Formula  Case  Theory  Remark  Result
bare monoclinic HfO2(-111)  surface Hf atom (bonded to 6 O, and to Cl of the adsorbate; 0.9 Å below the adsorbate-free surface's top heavy atom) beside the adsorbed product of the step MoO2Cl2 → MoO2Cl* + Cl*, coverage 0.76 per nm²  r2SCAN ΔSCF on r2SCAN+rVV10 geometries  its lab check passed, but had no case like this; the product may have lower forms; less sure for a transition metal in a compound  hafnium 4f7/2 core-electron binding energy shift (ΔCEBE) from the same level in the substrate 0.48 eV; initial-state term of ΔEB(Hf 4f7/2) relative to the substrate line 0.45 eV; Hf 4f7/2 final-state shift vs. the substrate line 0.03 eV
SiO₂ (amorphous, 4.1 surface OH per nm²)  Hf atom (in C12H33HfN4; bonded to 4 N, and to 2 O of the surface) of reacted Hf(NEtMe)4 (turned into C12H33HfN4 (with H from the slab, on O)), adsorbate coverage of 0.69 per nm²  r2SCAN ΔSCF on r2SCAN+rVV10 geometries  not checked against measurements; one small patch, and a learned potential made the glass; the surface is metastable, as it has a lower form; other products may be lower; less sure for a transition metal in a compound  Hf 4f7/2 binding energy minus that of Hf coordinated to 4 N in gas-phase TEMAHf 0.13 eV; initial-state part of the Hf 4f7/2 shift (relative to Hf bonded to 4 N in gaseous Hf(NEtMe)4) 0.68 eV; final-state (screening) part of the Hf 4f7/2 shift (relative to Hf bonded to 4 N in gaseous Hf(NEtMe)4) -0.55 eV